First-principles data

Formula  Space group  System  Method  Remark  Result
hexagonal SiC (4H, P6₃mc) with 1.3×10²¹ Mn atoms/cm³ occupying 2.78% of the Si positions  -  periodic neutral impurity centers of 3m symmetry, pseudo-cubic site with a first shell of 4 C, pristine r2SCAN lattice vectors, non-SOC calculation  r2SCAN  not checked against measurements; another form is close in energy, and other methods may prefer it  shift on doping of the lowest level into which the valence band edge splits (majority spin) -0.124 eV; spectral weight of the lowest level into which the valence band edge splits (majority spin) 83 %; shift on doping of the second-lowest level into which the valence band edge splits (majority spin) 1.539 eV; spectral weight of the second-lowest level into which the valence band edge splits (majority spin) 11 %
(0001)-oriented hexagonal La2O3 with a hydroxylated surface carrying 10.0 OH sites per nm²  -  C atom (in C8H20N2OTa; bonded to N and 3 C) of the adsorbed product of the step O-Ta(NtBu)(NEt2)2* + H2O → O-Ta(NtBu)(NEt2)(OH)* + HNEt2 (earlier: Ta(NtBu)(NEt2)3 binds at O-H and loses NEt2 as HNEt2), θ = 0.83 nm⁻²  r2SCAN ΔSCF on r2SCAN+rVV10 geometries  not checked against measurements; one of several forms of this termination; the surface is metastable, as it has a lower form; the product may have lower forms  initial-state part of the C 1s shift (relative to C bonded to N and 3 C in gaseous Ta(NtBu)(NEt2)3) -0.58 eV
amorphous Ga-Zn-O with Ga:Zn = 5:1  -  Ga atom (neighbours O at 1.79, 1.79, 1.88 and 1.95 Å; nearest metal Ga at 2.62 Å; 2.44 Å from the defect) at an O vacancy (charge +2; the missing O was bonded to 2 Ga and 1 Zn; nearest metals Zn at 2.1 Å, Ga at 2.4 Å, Ga at 2.6 Å, Ga at 2.9 Å and Ga at 3.2 Å)  r2SCAN  such values missed their lab check; a learned potential made the glass  quadrupole coupling C_Q of ⁷¹Ga 31.0 MHz; field-gradient asymmetry η 0.51
InGaZnO4 (amorphous, clean surface)  -  etch step *GaF + HF(g) → *GaF-F + H (on 1 O), where F is shared with In (HF splitting its H-F bond; once the site has reacted with 1 HF), at a site with one Ga that starts bonded to O at 1.87, O at 1.89, O at 1.90, O at 1.94 and F at 2.20 Å, 1.16 nm² cell  RPBE//r2SCAN+rVV10  not checked against measurements; one patch of a glass that a learned potential made; the product is barely a minimum; the reference surface relaxed to a lower form  reaction energy (from the separated reactants to the product) -0.47 eV
GaAlAs2 (P-4m2) with Mg on 3.12% of the Al sites (3.4×10²⁰ cm⁻³)  -  ordered alloy, periodic array of neutral dopants, at the undoped r2SCAN lattice, no spin-orbit coupling  TASK on r2SCAN geometries  not checked against measurements  band velocity relative to the undoped band's (corrected for the array's band folding, at the Fermi surface) 0.94; spectral weight kept by the unfolded band (at the Fermi surface) 90 %; share of the band on Mg (at the Fermi surface) 0.5 %; share of the band on the replaced atom before doping (at the Fermi surface) 0.2 %
ruthenium (10-10) surface, bare before adsorption, with 6.5 × 10¹⁴ F atoms/cm² adsorbed  -  removal of one surface atom as Ru(g), simulation cell with a 0.92 nm² cross-section parallel to the surface  r2SCAN+rVV10  not checked against measurements; an upper bound; its electronic state is in doubt; r2SCAN+rVV10's magnetism here may be an artefact  removal energy (at the easiest site found, with any ligands taken from the surface) 7.54 eV
adsorbate-free Mo(110)  -  surface Mo atom (bonded to 10 Mo, and to O of the adsorbate; 0.1 Å above the adsorbate-free surface's top heavy atom; one of 2 alike) beside intact adsorbed BuPO3H2, θ = 0.65 nm⁻²  r2SCAN+rVV10  -  shortest bond length Mo-Mo 2.66 Å; longest bond length Mo-Mo 3.18 Å; bond length Mo-O (to the adsorbate) 2.25 Å
amorphous mixed oxide of indium, gallium and zinc in the atomic proportions 2:1:2  -  O atom (bonded to 2 In and 1 Zn; 2.99 Å from the defect) at an O vacancy holding two H (charge 0; as two H on metals; the missing O was bonded to 1 In, 1 Ga and 1 Zn; nearest metals Ga at 1.7 Å, Zn at 2.1 Å, In at 2.2 Å, Zn at 3.4 Å and Ga at 3.5 Å)  r2SCAN  such values missed their lab check; a learned potential made the glass  quadrupole coupling C_Q of ¹⁷O 5.62 MHz; field-gradient asymmetry η 0.01
ordered AlSb0.125As0.875  F-43m  Se atom occupying an As lattice site, ordered alloy, 24g, Al×4 at 2.47 Å on average  HSE06 + a hydrogenic model with r2SCAN's band mass  this method missed its lab check  transition level above valence band (+1/0) 1.63 eV; transition level below conduction band (+1/0) 0.03 eV
clean m-HfO2(-111)  -  one impact of a neutral 25 eV C atom, impacting along the normal, with in-plane distances of 0.80 Å from O (1.2 Å below the surface top) and 1.59 Å from Hf (1.2 Å below the surface top), at 0 K  r2SCAN molecular dynamics  one trajectory, not a mean  greatest depth of the C (below the host's highest atom, negative above it) 3.22 Å; closest approach of the projectile to any Hf atom 1.63 Å; closest approach of the projectile to any O atom 0.99 Å
Al3 Os2  I4/mmm  freestanding (101) thin film (t = 1.88 nm), 31 atomic planes thick, aluminum outermost on each side, initially 0.59 Å from the aluminum plane beneath  PBEsol + non-self-consistent spin-orbit coupling on rescaled r2SCAN geometries  functionals differ widely on its moments; run without spin, though it may be magnetic  density of states at the Fermi level 0.397 states/(eV atom)
P monomer on Au(111)  -  -  r2SCAN+rVV10  this method missed its lab check on barriers  hopping diffusion barrier in the easiest direction 0.402 eV
m-zirconia  -  Ir atom occupying a Zr lattice site, charge +2, spin 3/2, about C1 symmetry, nucleus: Zr with 7 O at 2.04 to 2.25 Å, 3.23 Å from the atom with the most spin  DD-PBE0 on HSE06 geometries  not checked against measurements  quadrupole coupling eQVzz/h of ⁹¹Zr 21.4 MHz
P at the coherent Cu(111)/bilayer h-BN interface  -  most stable site, solute coverage 1 atom per 0.66 nm², 1:1 coincidence cell, 0° rotation, BN strained 0.7% and 0.7%  r2SCAN+rVV10  an idealized interface, with no sites tried inside the BN  shortest P-Cu distance from the solute 2.48 Å; shortest P-N distance from the solute 3.23 Å; Bader charge of the P solute -0.62 e; Hirshfeld magnetic moment of the P solute 0.00 μB; Voronoi volume of the P solute 13.7 Å³
amorphous GeS2  -  one Cl2 molecule, at one cell's bottleneck, centred 1.77 Å from the nearest atom of the undisturbed glass, closest contact Cl to S 3.04 Å, at the transition state  r2SCAN+rVV10  a learned potential made the glass; for the intact gas, which may also react with the glass; the gas reacts beyond the saddle; the barrier is only a lower bound for its path  harmonic wavenumber of the guest with the glass held still (highest mode) 500 cm-1; harmonic wavenumber of the guest with the glass held still (2nd highest mode) 150 cm-1; harmonic wavenumber of the guest with the glass held still (3rd highest mode) 110 cm-1; harmonic wavenumber of the guest with the glass held still (4th highest mode) 100 cm-1; harmonic wavenumber of the guest with the glass held still (5th highest mode) 50 cm-1
clean α-Al2O3(0001) slab  -  surface Al atom (bonded to 3 O, and to N of the adsorbate; 0.3 Å above the adsorbate-free surface's top heavy atom) beside intact adsorbed HNEt2, θ = 0.73 nm⁻²  r2SCAN ΔSCF on r2SCAN+rVV10 geometries  its calibration, in a metal, may not carry over  core-level Al 2p3/2 binding energy (from the vacuum level of the adsorbate-free surface, calibrated to one measured line) 78.18 eV
zinc blende gallium arsenide  -  Te atom occupying an As lattice site complexed with the Ga vacancy, spin-polarized, total moment 2 μB at charge state 0 and 1 μB at charge state -1  r2SCAN  depends on the cell's size; such values missed their lab check  emission width at 0 K (hole capture at charge -1) 0.08 eV
HfZrO4  P-1  Se on O's site, an ordered alloy, on the 2i site with 1 Hf + 2 Zr + 1 O neighbours at a mean 2.20 Å  HSE06  an unsure finite-size correction; the host's gap may be too narrow  transition level above valence band (+6/+4) 0.92 eV; transition level below conduction band (+6/+4) 4.53 eV
hydrogen interstitial (H_i) in amorphous SnO2  -  sample #3, 156 atoms  DD-PBE0 + transition-state theory with r2SCAN prefactors  a learned potential made the glass; the activation energy is too high, to judge by measurements on In-Ga-Zn oxides  activation energy of the defect's diffusivity (charge +1, 100 to 400 °C) 1.11 eV; log10 of the diffusivity's Arrhenius prefactor in cm²/s (charge +1, 100 to 400 °C) -2.5
N on O's site in amorphous In-Ga-Zn oxide (In:Ga:Zn = 2:3:1)  -  charge +1, as N bonded to an O, with O bonded to Ga at 1.89 Å, Zn at 2.09 Å, and N bonded to In at 2.14 Å, In at 2.16 Å, In at 2.20 Å  r2SCAN  a learned potential made the glass  O-N bond length 1.480 Å; highest harmonic wavenumber of the defect's atoms, with the host held 856 cm-1; Bader charge of that O -0.88 e; Bader charge of that N -0.86 e
the reaction SiH3N(CH3)2* → SiH2N(CH3)2* + H* on Si-terminated IrSi(011) (axes b < a < c) precovered with 19.1 Ir per nm²  -  1.57 nm² cell  rev-vdW-DF2  this method missed its lab check on clean surfaces' barriers; the saddle is mainly another motion than the bond's breaking  energy of the transition state relative to the gas-phase reactant -1.54 eV
amorphous mixed oxide of indium, gallium and zinc in the atomic proportions 1:3:2  -  Ga atom (neighbours O at 1.84, 1.87, 1.89 and 2.09 Å; H at 1.77 Å; nearest metal Zn at 2.93 Å; 1.77 Å from the defect) at interstitial H (charge -1; as H on metal; nearest metals Ga at 1.8 Å, In at 1.9 Å, Ga at 3.1 Å, Ga at 3.3 Å and Ga at 3.3 Å)  r2SCAN  not checked against measurements; a learned potential made the glass; usually not the lowest form at this charge; includes a lasting rearrangement of the glass; without the cell's charged background, about 0.2 eV higher per unit of positive charge; with the core hole its sign may differ  initial-state Ga 1s binding-energy shift (relative to its element's mean in the defect-free film) 0.20 eV; initial-state Ga 1s binding-energy shift (relative to the same atom without the defect) -0.06 eV
titanium nitride  Fm-3m  vacancy-mediated migration of K, at a Ti lattice site with a paired Ti vacancy, rich limits bounded by the pure elements or by spontaneously forming vacancies, no competing compounds included  PBEsol on r2SCAN geometries  the same calculation in r2SCAN missed its lab check; diffusion in real samples may be far faster  activation energy of diffusion with equilibrium vacancies (Ti-rich) 6.26 eV; activation energy of diffusion with equilibrium vacancies (N-rich) 3.72 eV
pre-reaction complex of the gas-phase protolysis ReF6 + N2H4 → Re(NH2NH)F5 + HF  -  in the doublet electronic state  ωB97X-D3(BJ)  spin-contaminated  H-F distance (bond that the reaction forms) 2.16 Å; H-F Mayer bond order (bond that the reaction forms) 0.00